First-principles data

* IrO6Sc3 (space group R-3, No. 148), F interstitial: r2SCAN, against HSE06's band edges acceptor charge transition level referenced to the VBM 0.82 eV, ionization energy of the deepest defect level, measured from the nearer band edge 0.82 eV
* chalcopyrite CuBSe2 (space group I-42d): r2SCAN meta-GGA {001} Wulff area fraction 0.0 %
* Ge2As2Se5 (space group P-3m1): HSE06 hybrid DFT computed bandgap energy 0.74 eV
* AlFe8(110) surface (space group I4/mmm, No. 139): r2SCAN meta-GGA hydrogen adsorption energy calculated with the r²SCAN functional -0.76 eV, nitrogen adsorption energy calculated with the r²SCAN functional -1.50 eV, r²SCAN adsorption energy difference ΔE_H* − ΔE_N* 0.735 eV
* B31GaN32 (space group Imm2, No. 44): HSE06+D3 computed bandgap energy 5.64 eV
* Sn2Ti (space group Fddd, No. 70): r2SCAN meta-GGA E_f -0.21 eV per atom
* CaO6RuSrY (space group P21, No. 4): r2SCAN meta-GGA ρ_calc 5.20 g/cc, formation energy with respect to competing phases 17 meV/atom, cohesion energy 5.86 eV per atom
* BaNiO2(131) surface (space group Cmcm, No. 63), no spin: r2SCAN meta-GGA (remark: may be polar) specific surface energy 1.10 J/m²
* LaAsOS2 (space group P21/c): an optimally tuned hybrid with spin-orbit coupling computed bandgap energy 2.85 eV
* Hf10In3Sb3 (space group P-62m): r2SCAN meta-GGA ρ_calc 11.91 g/cc, formation energy with respect to competing phases 19 meV/atom, cohesion energy 5.31 eV per atom, total density of states (TDOS) at EF 0.45 per eV per atom
* NaInGe2O6 (space group C2/c), (100) surface: r2SCAN meta-GGA (remark: perhaps lowered by a distortion) specific surface energy 1.11 J/m²
* AuCd2InS2Se2 (space group Cm, No. 8): r2SCAN+rVV10 modulus of elasticity in shear 11 GPa, Young's modulus of elasticity 30 GPa